compound; symmetry; system; functional; remark; result
Ru (elemental ruthenium); P6_3/mmc; complex of an interstitial O atom and a substitutional P_Ru defect, separated by 2.98 Å, 3 host atoms adjacent to both, 4 Ru around O, 96-site supercell; r²SCAN; not checked against measurements; E_bind (> 0 attractive, < 0 repulsive) -0.137 eV
Mo; Im-3m; Cl-Cl pair (Cl on Mo's site), 108-site supercell, 2.78 Å apart, on lattice sites 2.73 Å apart, sharing no host neighbours; r²SCAN; this method missed its lab check on indium's pairs in Cu and Ag; E_bind (> 0 attractive, < 0 repulsive) 1.095 eV
Rh (elemental rhodium); Fm-3m; C-N interstitial pair, supercell, N_sites = 108; RPBE on rescaled r2SCAN geometries; not checked against measurements; binding energy (most stable structure identified, positive for attraction and negative for repulsion) -0.017 eV